With r2SCAN, we obtain for SnIn₂Te [No. 122] a maximum eigenvalue of the hole effective-mass tensor of 0.48 mₑ, a VB1–VB2 splitting at the VBM of 0.03 eV, a minimum VB1–VB2 splitting over states near the VBM of 0.00 eV, an absolute VBM offset between spin channels of 0.00 eV and a highest conduction- or valence-band effective mass m* in any direction of 0.481 mₑ. With r2SCAN, we obtain for VAg₃O₄ [No. 121] a maximum eigenvalue of the hole effective-mass tensor of 2.79 mₑ, a VB1–VB2 splitting at the VBM of 0.75 eV, a minimum VB1–VB2 splitting over states near the VBM of 0.44 eV and an absolute VBM offset between spin channels of 0.00 eV.